{"formula": "hexagonal BaTiO3", "sg": "No. 194", "case": "silver substituting for titanium (Ag(Ti)) (site 1 of 2), 1 out of 6", "xc": "PBEsol+SOC", "net spin moment of the cell [μB]": 1, "largest spin moment on one atom [μB]": 0.317, "largest orbital moment on one atom, in size [μB]": 0.038}
{"formula": "zinc blende BeS", "case": "bismuth substituting for beryllium (Bi(Be)), 6.25% Bi substitution", "xc": "r2SCAN meta-GGA", "remark": "doubtful: the moment doesn't fit the electron count, so bands are partly filled on this k-mesh", "net spin moment of the cell [μB]": 0.774, "largest spin moment on one atom [μB]": 0.191}